Simulation summary

Within PBEsol, In2GaAlS4 (space group I-4) is found to have a mean electron mass of 0.34 electron masses. Within PBEsol+U, the radium zirconium titanium oxide Ra₂ZrTiO₆ (space group Fm3̄m) is found to have a mean electron mass of 0.63 electron masses. the cesium rubidium lithium selenide CsRbLi₂Se₂ (space group P4mm) was studied in AM05, where its mean electron mass equals 0.27 electron masses. Within LDA, Mg₃HgSSe₃ (space group Amm2) is found to have a mean electron mass of 0.14 electron masses. BaSr3H4As4 (space group Imm2) was studied in PBEsol, where its mean electron mass equals 0.56 electron masses. Within PBEsol, MgCdO2 (space group Pmmn) is found to have a mean electron mass of 0.22 electron masses. Within r²SCAN+D4, BaBeSbH (space group P3m1) is found to have a mean electron mass of 0.68 electron masses. Ca2Mg2PAsI2 (space group P2/m) was studied in PBEsol, where its mean electron mass equals 0.28 electron masses.